Calculated properties

* wurtzite gallium(III) nitride (P6₃mc), As on the N site adjacent to a N vacancy defect, charge 0, spin 1/2, about Cs symmetry, nucleus: N with 4 Ga at 1.92 to 1.97 Å, 4.7 Å from the atom with the most spin: DD-PBE0 on HSE06 geometries a_iso(¹⁴N) 29.2 MHz, ¹⁴N anisotropic hyperfine constant b (A∥ = a + 2b) 3.79 MHz, ¹⁴N quadrupole coupling constant e²qQ/h -0.15 MHz, integrated spin magnetization in the atom's Voronoi volume 0.080 electrons
* beta-silicon nitride, C on the Si site adjacent to C on the Si site, charge -1, spin 1/2, about C1 symmetry, nucleus: N with 1 C at 1.47 Å and 2 Si at 1.76 to 1.78 Å, 1.47 Å from the atom with the most spin: HSE06 (remark: this charge is never the stable one) a_iso(¹⁴N) -2.82 MHz, ¹⁴N anisotropic hyperfine constant b (A∥ = a + 2b) 2.29 MHz, ¹⁴N quadrupole coupling constant e²qQ/h -3.91 MHz, asymmetry of the EFG tensor 0.67, integrated spin magnetization in the atom's Voronoi volume 0.040 electrons, s-orbital spin population in the atom's PAW sphere -0.001 electrons
* 2H-aluminum nitride, O on the N site adjacent to an Al vacancy defect, charge +1, spin 3/2, about Cs symmetry, nucleus: N with 4 Al at 1.89 Å, 2.87 Å from the atom with the most spin, mean of 2 alike: r²SCAN on HSE06 geometries (remark: a state with opposed spins is lower; the ground state is unsure; in a test radical the isotropic part was over 25% off the all-electron value) a_iso(¹⁴N) 1.66 MHz, ¹⁴N anisotropic hyperfine constant b (A∥ = a + 2b) 0.97 MHz
* disilicon dinitride oxide (Cmc2₁), antisite O on the N sublattice, charge -2, spin 1/2, about C1 symmetry, nucleus: N with 3 Si at 1.71 to 1.82 Å, 1.82 Å from the atom with the most spin: HSE06 (remark: this charge is never the stable one) a_iso(¹⁴N) 36.6 MHz, ¹⁴N anisotropic hyperfine constant b (A∥ = a + 2b) 1.92 MHz, ¹⁴N quadrupole coupling constant e²qQ/h -2.07 MHz, asymmetry of the EFG tensor 0.22, integrated spin magnetization in the atom's Voronoi volume 0.050 electrons, s-orbital spin population in the atom's PAW sphere 0.012 electrons
* h-BN (P63/mmc), O on N's site, at the measured lattice, charge 0, spin 1/2, about Cs symmetry, nucleus: N with 3 B at 1.44 Å, 3.16 Å from the atom with the most spin: HSE06 a_iso(¹⁴N) 10.7 MHz, ¹⁴N anisotropic hyperfine constant b (A∥ = a + 2b) 1.55 MHz, ¹⁴N quadrupole coupling constant e²qQ/h -0.21 MHz, asymmetry of the EFG tensor 0.08, integrated spin magnetization in the atom's Voronoi volume 0.043 electrons, s-orbital spin population in the atom's PAW sphere 0.004 electrons